With DFT (PBE), we obtain for TmFe2Si2 (space group I4/mmm) a largest single-site spin moment (m_max) of 1.451 μB.
Calculations on an isolated sheet of cobalt(II) chloride (CoCl₂) (bilayer, 0° twist, Cl atop Cl) with DFT (PBEsol) yield a largest single-site spin moment (m_max) of 2.442 μB.
With HSE06 hybrid DFT, we obtain for an isolated sheet of BrClNi (180°-twisted bilayer, Cl-on-Ni stacking) a largest single-site spin moment (m_max) of 1.610 μB.
With DFT-LDA, we obtain for BaMn₂O₆Sr (space group P6̄m2, #187) ((1+1) SL) a largest single-site spin moment (m_max) of 2.572 μB.